## rhombohedral GeTe, -1% (0001) biaxial strain
r²SCAN results
strain energy per atom: 1.673 meV/atom
mean biaxial stress (tension positive): -0.937 GPa

## Li2CuSb (No. 216), uniaxial strain ∥ [111]: +1%
GW (G0W0@PBE) results
calculated E_g^dir: 1.371 eV